First-principles data

[r2SCAN+D3(BJ)] Hf2Ta2SSe7 (P3m1), neutral vacant Hf site (VHf) (site 1 of 2), supercell size: 36 atoms: mean outward relaxation of the nearest neighbours around the defect = 0.365 angstrom, maximum host-atom displacement = 0.871 angstrom
[HSE06] La2ScZn (P4mm), neutral vacant Zn site (VZn), 32-atom cell, chemical potentials of the pure elements (remark: doubtful: it includes the strain energy of another functional's geometry): E_f = 1.5 eV
[PBE0@PBE] Hf4ZrSe10 (C2/m): calculated direct band gap = 2.294 eV
[r²SCAN] SrCo2Ga9 (P6/mmm) (remark: doubtful): density of states within about 0.4 eV of the Fermi energy = 0.198 states/eV per atom
[r²SCAN] yttrium zirconate (C2/m), N atom occupying an O lattice site (NO) (4-fold site), sublattice concentration 1/21: calculated width of the largest electronic gap close to EF = 3.053 eV, calculated energy separation between the highest filled and lowest empty states = 1.248 eV
[HSE06+D3] ZrSSe (P2/m), ultrathin sheet, 2 monolayers: calculated direct band gap = 1.405 eV
[PET-OMat-S (machine-learned potential)] rocksalt indium monoselenide, Li atom occupying an In lattice site (LiIn), sublattice concentration 1/16: energy of substitution = -1.5 eV
[TM] InGa3N2As2 (P3m1), (11-20) surface plane, 7.2 Å thick: calculated band gap = 0.6 eV